r2SCAN predicts that a neutral He interstitial defect in Rb2NbCl6 (Fm-3m) (36-atom cell) has a maximum change in position of a host atom of 0.017 Å.

r2SCAN predicts that a neutral native As interstitial in Rb2As3 (Fmmm) (30-atom cell) has a maximum change in position of a host atom of 0.693 Å.

r2SCAN gives a neutral O interstitial defect in TaMo4 (I4/mmm) (25-atom cell) a maximum change in position of a host atom of 0.274 Å.

r2SCAN predicts that a neutral He interstitial defect in TiMn2 (Fd-3m) (24-atom cell) (remark: doubtful) has a maximum change in position of a host atom of 0.242 Å.

r2SCAN+D3(BJ) gives a neutral Sn interstitial in Hf2SnSe5Te (Cm) (27-atom cell) a maximum change in position of a host atom of 0.384 Å.

r2SCAN predicts that a neutral C interstitial defect in Ti4CuSe8 (I-4m2) (26-atom cell) has a maximum change in position of a host atom of 0.997 Å.

r2SCAN+rVV10 predicts that neutral antisite Ge on the Sn sublattice (2-fold site) in ordered Sn0.5Ge0.5S0.25Te0.75 (Pm) (32-atom cell) has a maximum change in position of a host atom of 0.152 Å.

r2SCAN predicts that a neutral O vacancy (4-fold site) in Ca2PtO4 (Cmmm) (28-atom cell) has a maximum change in position of a host atom of 0.085 Å.

r2SCAN predicts that a neutral Pm interstitial in Pm2O3 (P-3m1) (30-atom cell) has a maximum change in position of a host atom of 0.274 Å.

r2SCAN gives a neutral native Th interstitial in Ba2ThCu2Se5 (C2/m) (30-atom cell) a maximum change in position of a host atom of 1.485 Å.

r2SCAN predicts that a neutral Sn interstitial in Rh2ZnSn4 (R-3m) (28-atom cell) has a maximum change in position of a host atom of 2.681 Å.

r2SCAN predicts that a neutral O interstitial defect in TaAl2 (Pnma) (24-atom cell) has a maximum change in position of a host atom of 0.241 Å.

r2SCAN gives a neutral native K interstitial in CsK2Cu3Sb2 (R-3m) (32-atom cell) a maximum change in position of a host atom of 1.264 Å.

r2SCAN predicts that a neutral Pd vacancy in Ba5Pd2Au (Fmmm) (32-atom cell) has a maximum change in position of a host atom of 0.124 Å.

r2SCAN predicts that a neutral missing Sn atom (site 5 of 5) in Sn5Si2Ge7 (R3m) (42-atom cell) has a maximum change in position of a host atom of 2.574 Å.

r2SCAN predicts that a neutral native Au interstitial in AuInBi (P3m1) (36-atom cell) has a maximum change in position of a host atom of 0.357 Å.

r2SCAN gives a neutral H interstitial in Rh2Ga2Ge (P-3m1) (30-atom cell) a maximum change in position of a host atom of 0.223 Å.

r2SCAN gives a neutral native O interstitial in BaSr2O (Fd-3m) (32-atom cell) a maximum change in position of a host atom of 0.428 Å.

r2SCAN gives a neutral native La interstitial in SrLa2Bi9 (P4/mmm) (24-atom cell) a maximum change in position of a host atom of 2.666 Å.

HSE06 gives a neutral Se interstitial in Mg2Cd4S3Se3 (P3m1) (36-atom cell) a maximum change in position of a host atom of 1.208 Å.

r2SCAN predicts that a neutral O interstitial in LiSb3O8 (P21/c) (48-atom cell) has a maximum change in position of a host atom of 0.727 Å.

r2SCAN gives a neutral native Au interstitial in AuAg5Te8 (I-4) (28-atom cell) a maximum change in position of a host atom of 0.104 Å.

r2SCAN predicts that a neutral O interstitial defect in Hf2Nb2WC5 (R3m) (40-atom cell) has a maximum change in position of a host atom of 0.284 Å.

PBEsol predicts that a neutral Cu interstitial in Ba2TiSnO6 (Fm-3m) (30-atom cell) has a maximum change in position of a host atom of 0.453 Å.

r2SCAN gives a neutral native Ba interstitial in BaScV2O8 (P-3m1) (36-atom cell) a maximum change in position of a host atom of 0.188 Å.

r2SCAN predicts that a neutral native Na interstitial in ordered Rb0.2Na0.8I (C2/m) (30-atom cell) has a maximum change in position of a host atom of 0.521 Å.

r2SCAN gives a neutral H interstitial defect in VMoPt14 (P4/mmm) (32-atom cell) a maximum change in position of a host atom of 0.053 Å.

PBEsol gives a neutral native Al interstitial in In3Al4P4Sb3 (R3m) (42-atom cell) a maximum change in position of a host atom of 1.951 Å.

r2SCAN gives a neutral native Hg interstitial in YbHg (Pm-3m) (32-atom cell) a maximum change in position of a host atom of 1.143 Å.

PBEsol predicts that a neutral O interstitial defect in K2CdN12 (C2/m) (45-atom cell) has a maximum change in position of a host atom of 1.998 Å.

r2SCAN predicts that a neutral missing Ge atom (site 3 of 4) in Y4Ge7 (P21) (44-atom cell) has a maximum change in position of a host atom of 1.812 Å.

r2SCAN predicts that a neutral native O interstitial in Y2ZnMnO6 (C2/m) (40-atom cell) has a maximum change in position of a host atom of 0.241 Å.